Computed values

β-Si₃N₄ (0001) surface without adsorbates, surface Si atom (bonded to 3 N, and to C of the adsorbate; 0.2 Å below the adsorbate-free surface's top heavy atom) beside intact adsorbed AlEt3, coverage 0.67 × 10¹⁴ cm⁻² by PBEsol ΔSCF on r2SCAN+rVV10 geometries (remark: its lab check passed, but had no case like this; the surface is metastable, as it has a lower form; at best metastable, as a reacted form is lower) -> EB(Si 2p3/2) (adsorbate-free surface E_vac = 0, calibrated to one experimental line) 106.20 eV, Si 2p3/2 relative binding energy (substrate line set to zero) -0.53 eV
O/TiN(111) (1 ML in bulk-continuation N sites, 1/3 of the O present as OH), F atom (bonded to C; one of 2 alike) of intact adsorbed CF2, coverage 1.08 × 10¹⁴ cm⁻² by r2SCAN ΔSCF on r2SCAN+rVV10 geometries (remark: its lab check passed, but had no case like this; an idealized termination; at best metastable, as a reacted form is lower) -> EB(F 1s) (EF = 0, calibrated to one experimental line) 686.84 eV
Ta₂N (P3̄1m), zinc diffusion by exchange with a vacancy, Ta-site substitutional–vacancy pair, vacancy also on the Ta site by r²SCAN (remark: this method missed its lab check) -> activation energy of diffusion at a fixed vacancy concentration 3.38 eV
tetragonal BaTiO₃ (P4mm), molybdenum at the barium position (Mo_{Ba}) by DD-RSH-CAM (remark: the perfect host is probably unstable at 0 K; a further charge may be stable) -> highest stable charge q 4 e, lowest stable net charge 0.00 e
Si-doped Zn₂SnO₄ (P₄₁₂₂), 12.5% Si_Zn, 3.1×10²¹ cm⁻³, periodic supercell, dopant charge state q = 0, site next to 4 O, undoped r2SCAN cell parameters, site point group 1, SOC not included by TASK on r2SCAN geometries (remark: not checked against measurements) -> computed energy gap of the pure host crystal 2.893 eV
amorphous In-Zn oxide (In:Zn = 5:1), In atom (bonded to 5 O; 3.50 Å from the defect) at an O vacancy (charge 0; the missing O was bonded to 2 In and 1 Zn; nearest metals In at 1.2 Å, In at 2.1 Å, Zn at 2.2 Å, Zn at 3.1 Å and In at 3.4 Å) by r²SCAN (remark: not checked against measurements; a learned potential made the glass; with the core hole its sign may differ) -> In 1s BE shift (initial state only) vs. mean In BE of the defect-free film 0.35 eV, initial-state In 1s core-level shift (CLS) from the same atom's binding energy in the pristine structure 0.04 eV
HfO₂/nitrided SiO₂/Si(001), Hf atom (bonded to 5 O at 1.97 to 2.29 Å and 1 N at 2.25 Å; 2.1 Å into the amorphous HfO2 from the SiO2/HfO2 interface nearest the channel's upper face) in a stack by HSE06 (remark: one small model of the interface) -> net charge on Hf from ground-state IAO population analysis 1.55 e
otherwise hydrogen-terminated Ge(001) 2x1 surface, reaction Ge2H6(g) → GeH3* + GeH3* (dissociative adsorption; GeH3 goes to the Ge atom and GeH3 to the Ga atom) at the two atoms of one dimer (bare Ge and bare Ga), 2.56 nm² surface cell by rev-vdW-DF2//r2SCAN+rVV10 (remark: not checked against measurements) -> precursor-state adsorption energy before reaction (negative = bound) -0.47 eV, product energy referenced to the separated reactants -1.22 eV
supported Zn_5 cluster on 1L SnS₂ (1T polytype), prior to any reaction with the substrate by r2SCAN+rVV10 (remark: this method missed its lab check; rests on an intact structure that is metastable against reacting with the surface; the flat form isn't level) -> energy of the heaped or upright form relative to the flat-lying form -0.02 eV
m-ZrO₂, zirconium self-interstitial (Zrᵢ), N↑ − N↓ equivalent to 1 μB at q = +3 and 0 μB at q = +2 by HSE06 -> generalized coordinate change ΔQ, charge states +3/+2 2.09 amu^½ Å, maximum atomic displacement between charge states +3 and +2 0.14 Å
Si(111), with one OH on each top Si atom, ordered monolayer of the silanetriol C4H12O3Si (O-H* + R-Si(OH)3 → O-Si(OH)2R* + H2O, R = butyl), 3.13 molecules/nm², 2 per cell by r2SCAN+rVV10 on rev-vdW-DF2 geometries (remark: this kind of calculation missed its lab check; such changes were mostly too negative; the silanes aren't cross-linked) -> work function change upon coating (vacuum level shift, no band bending) 0.77 eV
α-cristobalite SiO₂(101) surface with a coverage of 4.9 Cl/nm², etch step (*O)3SiCl + H2O(g) → (*O)2SiCl(OH) + *OH (H2O breaking the Si-O back bond), 1.63 nm² surface cell by r2SCAN+rVV10 (remark: charges from the smooth valence density) -> Bader charge summed over all atoms from the incoming gas in the adsorbed-product configuration -0.09 e
polar orthorhombic (Pca21) HfO2 with La on 12.5% of the cation sites and compensating vacancies on 3.12% of the O sites, with the dopants filling adjacent cation planes in turn, normal to the polar phase's b axis, stress-free, Hf28La4O62 cell, uniform polarization reversal with the polar and spacer layers swapping roles by r2SCAN+rVV10 (remark: not checked against measurements) -> energy of the switched state relative to the initial state, with the dopant sites unchanged 31.5 meV per formula unit, Ps along c (ΔP/2) 40.5 μC/cm2
amorphous In-Ga-Zn oxide (In:Ga:Zn = 4:1:1), Zn atom (bonded to 5 O; 2.55 Å from the defect) at interstitial H (charge +1; as a hydroxyl; nearest metals In at 2.5 Å, Zn at 2.5 Å, In at 2.6 Å, In at 2.8 Å and In at 3.0 Å) by r²SCAN (remark: such values missed their lab check; a learned potential made the glass; the sign means little, as η is near 1) -> zinc-67 quadrupolar coupling C_Q 16.7 MHz, ηQ 0.95
Ge(110) surface with each topmost Ge atom bonded to one H atom, etch step (*Ge)(*GeH)GeF2 + H2O(g) → (*GeH)GeF2(OH) + *GeH (H2O breaking the Ge-Ge back bond; once the site has reacted with 1 HF), 1.36 nm² surface cell by RPBE//r2SCAN+rVV10 (remark: r2SCAN+rVV10 missed its lab check on barriers; a higher saddle may lie on the way; the saddle covers only part of the step) -> E_act (adsorbed reactants → TS) 0.82 eV, transition-state energy relative to the separated reactants 0.88 eV, reverse barrier 1.09 eV, overall Ea (max. rise from any state to a later state) 0.88 eV
SiH₃N(CH₃)₂* → N(CH₃)₂* + SiH₃* step on Si-terminated CoSi₂(111) already holding 3.6 CO* per nm², surface cell area 1.12 nm² by harmonic transition-state theory on optB88-vdW//rev-vdW-DF2 (remark: the same calculation in rev-vdW-DF2 missed its lab check on clean surfaces' barriers; a lower path may have been missed; any barrier to entering the layer is left out; may be too fast, as any rise to the separated fragments isn't counted) -> log10 of the reactive sticking coefficient at 300 °C, neglecting site blocking by the layer -3.7